Calculated properties

transition-state theory on r2SCAN+rVV10 gives the reaction O-Ru(C5H5)* + O3 → O-Ru(C5H5O3)* (oxidant's insertion; following O-H* + RuCp2 → O-Ru(C5H5)* + CpH; the grafted Ru is bonded to one O and one OH of the surface) on alpha-cristobalite SiO2 (101) surface, single silanol coverage 4.9 /nm² (A = 1.63 nm² per surface cell) (remark: not checked against measurements; a barrierless path may exist; a spin crossing wasn't calculated; its electronic state is in doubt; one determinant describes ozone poorly) a log10 of the reaction rate per free site in s⁻¹ from the gas at 1 Torr and 400 °C of 4.5.